First-principles data

## SnP in P3̄m1
PBE+D3 results
remark: doubtful: it includes the strain energy of another functional's geometry
E − E(I4mm): 21.50 meV/atom